## amorphous SiO2 slab with an areal density of 4.1 OH per nm², etch step (*O)2Si(OH)2 + HCl(g) → (*O)2SiCl(OH) + H2O(g) (HCl replacing OH), Si site with initial Si–O bond lengths of 1.60, 1.63, 1.64 and 1.64 Å, cell area 1.45 nm²
transition-state theory on ωB97M-V//r2SCAN+rVV10 with a CCSD(T) cluster correction results
remark: r2SCAN+rVV10 missed its lab check on barriers; one patch of a glass that a learned potential made; one site of one small amorphous model; the surface is metastable, as it has a lower form
log10 of the rate of crossing the barrier in s⁻¹ (from the gas at 1 Torr, per free site, 25 °C): -10.1
log10 of the rate of crossing the barrier in s⁻¹ (from the gas at 1 Torr, per free site, 250 °C): -4.7
log10 of the rate of crossing the barrier in s⁻¹ (from the gas at 1 Torr, per free site, 600 °C): -1.8
log10 of the rate constant of crossing the barrier in s⁻¹ (from the adsorbed state, 25 °C): -4.7
log10 of the rate constant of crossing the barrier in s⁻¹ (from the adsorbed state, 250 °C): 2.4
log10 of the rate constant of crossing the barrier in s⁻¹ (from the adsorbed state, 600 °C): 6.2

## clean Si(001)-2×1, reaction SiH4(g) → SiH3* + H* (dissociative adsorption) at neighbouring atoms of two dimers in one row (bare Si and bare Si), 2.36 nm² cell
transition-state theory on HSE06-D3(BJ)//r2SCAN+rVV10 results
remark: r2SCAN+rVV10 missed its lab check on barriers; a state with two lone dangling bonds may have a lower, spin-polarized form
log10 of the rate of crossing the barrier in s⁻¹ (from the gas at 1 Torr, per free site, 400 °C): 3.1
log10 of the rate of crossing the barrier in s⁻¹ (from the gas at 1 Torr, per free site, 600 °C): 3.2
log10 of the rate of crossing the barrier in s⁻¹ (from the gas at 1 Torr, per free site, 800 °C): 3.2
log10 of the rate of crossing the barrier in s⁻¹ (from the gas at 1 Torr, per free site, 1000 °C): 3.3
log10 of the rate constant of crossing the barrier in s⁻¹ (from the adsorbed state, 400 °C): 8.9
log10 of the rate constant of crossing the barrier in s⁻¹ (from the adsorbed state, 600 °C): 9.7